DFT results

Within r2SCAN+D4, Y2NCl2 (space group P-3m1) is found to have a least plasma energy over polarisations of 0.44 eV, a ratio of the second-greatest to the greatest of the three principal plasma energies of 1 and a share of sunlight that a flat surface absorbs of 62 %. Sn2OIF (space group P21/m) was studied in Meep, on r2SCAN with the gap of HSE06, where its wire-grid extinction ratio at 248 nm equals 42.6 dB and its wire-grid transmittance at 248 nm equals 42 %.